## α-aluminium oxide, O(i)–Ge(Al), charge 0, spin 1/2, about C1 symmetry, nucleus: Al with 7 O at 1.85 to 2.15 Å, 1.87 Å from the atom with the most spin
DD-PBE0 on HSE06 geometries results
remark: this charge is never the stable one
²⁷Al C_Q: 2.38 MHz
net spin within the atom's Voronoi cell: -0.009 electrons

## wurtzite aluminium nitride, Mg(Al)–Ge(Al), charge -1, spin 1/2, about C1 symmetry, nucleus: Al with 4 N at 1.86 to 1.91 Å, 3.15 Å from the atom with the most spin
HSE results
remark: this charge is never the stable one
²⁷Al C_Q: 2.39 MHz
η_Q: 0.65
net spin within the atom's Voronoi cell: 0.009 electrons
spin-up minus spin-down s occupation in the atom's PAW sphere: 0.001 electrons
local p-channel spin population (PAW-sphere projection): 0.002 electrons
d-orbital spin population in the atom's PAW sphere: 0.002 electrons